DFT results

Crystal; Space group; Case; Functional; Result
trigonal In7GaTe3Se5; P3m1; -1.5% biaxial strain in the (0001) plane; r2SCAN+D3(BJ); "energy relative to the unstrained cell 3.670 meV/atom; mean in-plane stress, positive in tension -1.248 GPa"
orthorhombic SrZrO3; Cmcm; +1.8% shear strain between [100] and [001]; rigid-ion Morse (force field); "energy relative to the unstrained cell 1.077 meV/atom; shear stress 1.365 GPa"
InGa2Al2P5; I-4m2; -4.5% biaxial strain in the (001) plane; GFN1-xTB (tight binding); "energy relative to the unstrained cell 30.75 meV/atom; mean in-plane stress, positive in tension -5.096 GPa"
In2Si2O7; C2/m; -1.6% uniaxial strain along [001]; PET-OMAD-S (machine-learned potential); "energy relative to the unstrained cell 1.296 meV/atom; uniaxial stress, positive in tension -2.131 GPa"
monoclinic Sc3Ag3Te2Se4; C2/m; +3.38% shear strain between [001] and [010]; PET-OMat-S (machine-learned potential); "energy relative to the unstrained cell 0.756 meV/atom; shear stress 0.280 GPa"
tetragonal Fe2CoPd9; P4/mmm; +4.5% shear strain between [001] and [100]; SevenNet-l3i5 (machine-learned potential); "energy relative to the unstrained cell 9.442 meV/atom; shear stress 4.548 GPa"
cubic K3NaNb4O12; Im-3m; -3.6% biaxial strain in the (111) plane, other dimensions held; DFT-r2SCAN; "energy relative to the unstrained cell 52.05 meV/atom; mean in-plane stress, positive in tension -19.32 GPa"
Sr2Au2PAs; P-6m2; +2.4% uniaxial strain along [11-20], other dimensions held; GAM; "energy relative to the unstrained cell 4.230 meV/atom; uniaxial stress, positive in tension 2.392 GPa"
NbS2; -; two-dimensional crystal, +1% uniaxial strain in its plane, at right angles to a shortest lattice vector; PET-OMat-S (machine-learned potential); "energy relative to the unstrained cell 0.854 meV/atom; uniaxial stress, positive in tension 0.768 N/m"
triclinic CuAgAl2Te4; P1; +3% biaxial strain in the (001) plane; DFT-r2SCAN; "energy relative to the unstrained cell 13.53 meV/atom; mean in-plane stress, positive in tension 2.441 GPa"
Pd5Cu4; I4/mmm; +2% biaxial strain in the (100) plane, other dimensions held; EAM (force field); "energy relative to the unstrained cell 11.59 meV/atom; mean in-plane stress, positive in tension 6.553 GPa"
pyrite-type PbO2; Pa-3; +1% biaxial strain in the (001) plane; AM05; "energy relative to the unstrained cell 1.518 meV/atom; mean in-plane stress, positive in tension 1.907 GPa"
tetragonal SrPbSn2O6; I-42m; +3% biaxial strain in the (100) plane; PET-MAD-S 1.6 (machine-learned potential); "energy relative to the unstrained cell 20.45 meV/atom; mean in-plane stress, positive in tension 7.764 GPa"
tetragonal Mo3Co4Ni5; P4/mmm; -2.25% uniaxial strain along [110]; PET-OMat-S (machine-learned potential); "energy relative to the unstrained cell 5.187 meV/atom; uniaxial stress, positive in tension -6.463 GPa"
tetragonal In2AsP; P4/mmm; +1.5% shear strain between [001] and [110]; GFN1-xTB (tight binding); "energy relative to the unstrained cell 0.114 meV/atom; shear stress 0.145 GPa"
B8 AlAs; -; -1% uniaxial strain along [0001]; MACE-MPA-0 (machine-learned potential); "energy relative to the unstrained cell 0.637 meV/atom; uniaxial stress, positive in tension -1.091 GPa"
monoclinic Ba3Sr2CaPd3Ag3; C2; -1% biaxial strain in the (100) plane; MACE-MPA-0 (machine-learned potential); "energy relative to the unstrained cell 1.116 meV/atom; mean in-plane stress, positive in tension -0.582 GPa"
trigonal Sc2In3AlN6; P3m1; +2.4% biaxial strain in the (0001) plane; DFT-r2SCAN; "energy relative to the unstrained cell 18.13 meV/atom; mean in-plane stress, positive in tension 10.40 GPa"
monoclinic In4AlN5; Cm; -0.5% biaxial strain in the (001) plane; DFT-r2SCAN; "energy relative to the unstrained cell 0.548 meV/atom; mean in-plane stress, positive in tension -1.072 GPa"
tetragonal TlInTe2; I4/mcm; -3% biaxial strain in the (100) plane; DFT-r2SCAN; "energy relative to the unstrained cell 9.978 meV/atom; mean in-plane stress, positive in tension -1.612 GPa"
MgCd3Se4; C2/m; +3% uniaxial strain along [100]; CHGNet 0.3.0 (machine-learned potential); "energy relative to the unstrained cell 1.818 meV/atom; uniaxial stress, positive in tension 0.852 GPa"
trigonal Sc2GaF9; P-3m1; -2.4% uniaxial strain along [0001]; PET-MAD-S 1.6+D3(BJ) (machine-learned potential); "energy relative to the unstrained cell 1.704 meV/atom; uniaxial stress, positive in tension -1.453 GPa"
ilmenite-type CaSnO3; -; +1.5% shear strain between [0001] and [1-100]; PET-OMat-S (machine-learned potential); "energy relative to the unstrained cell 0.480 meV/atom; shear stress 0.749 GPa"
In3Ga2P2As3; Imm2; -2.4% biaxial strain in the (010) plane; PET-OMat-S (machine-learned potential); "energy relative to the unstrained cell 11.41 meV/atom; mean in-plane stress, positive in tension -2.935 GPa"
orthorhombic WRuIr2O8; Cmm2; +1% uniaxial strain along [100]; PET-MAD-S 1.6 (machine-learned potential); "energy relative to the unstrained cell 1.429 meV/atom; uniaxial stress, positive in tension 4.089 GPa"
trigonal CdZn5Se4Te2; P31m; +1.6% biaxial strain in the (0001) plane, other dimensions held; PET-MAD-S 1.6+D3(BJ) (machine-learned potential); "energy relative to the unstrained cell 5.034 meV/atom; mean in-plane stress, positive in tension 1.936 GPa"
hexagonal Li3N; P6/mmm; +1% biaxial strain in the (0001) plane; AM05; "energy relative to the unstrained cell 0.927 meV/atom; mean in-plane stress, positive in tension 1.447 GPa"
hexagonal InGaS3; P6_1; +1% biaxial strain in the (0001) plane; PET-OMAD-S (machine-learned potential); "energy relative to the unstrained cell 0.790 meV/atom; mean in-plane stress, positive in tension 0.534 GPa"
CsNaBr2; P4/nmm; +0.75% biaxial strain in the (001) plane; PET-OMAD-S (machine-learned potential); "energy relative to the unstrained cell 0.415 meV/atom; mean in-plane stress, positive in tension 0.235 GPa"
monoclinic MgV2P2O10; C2/m; -1% uniaxial strain along [010]; PET-OMat-S (machine-learned potential); "energy relative to the unstrained cell 0.923 meV/atom; uniaxial stress, positive in tension -2.490 GPa"
tetragonal Al3Mo2Cu; P4/mmm; -2% biaxial strain in the (001) plane; PET-OMAD-S (machine-learned potential); "energy relative to the unstrained cell 7.989 meV/atom; mean in-plane stress, positive in tension -4.182 GPa"
trigonal Hf2Zr3N4; P-3m1; +1.5% biaxial strain in the (0001) plane; SevenNet-l3i5 (machine-learned potential); "energy relative to the unstrained cell 7.292 meV/atom; mean in-plane stress, positive in tension 5.737 GPa"